First-principles data

HgAl₂S₄ in No. 227 was studied in Slack's formula on r2SCAN+rVV10's elastic constants, where its lattice thermal conductivity estimated with the Slack equation at room temperature equals 2.39 W m⁻¹ K⁻¹.
gamma-lithium metaborate was studied in Slack's formula on r2SCAN's elastic constants, where its lattice thermal conductivity estimated with the Slack equation at room temperature equals 46.7 W m⁻¹ K⁻¹.